DFT results

| compound | space group | case | theory | remark | result |
|---|---|---|---|---|---|
| monoclinic HfO2 | P21/c | lanthanum replacing hafnium adjacent to fluorine replacing oxygen (La(Hf)–F(O)), in its lowest form at each charge | hybrid DFT (HSE06) | its two charges lie on unlike sites or axes; a charge isn't stable at this strain; not checked against measurements | transition level above the valence band top at +2% biaxial strain in the (001) plane (0/-2) 5.631 eV |
| corundum (Al2O3) | - | carbon replacing oxygen adjacent to carbon replacing oxygen (C(O)–C(O)), in its lowest form at each charge | hybrid DFT (HSE06) | the supercell may bias an open shell's anisotropy; it may have changed its form; not checked against measurements | transition level above the valence band top at +2% biaxial strain in the (001) plane (+1/0) 3.932 eV |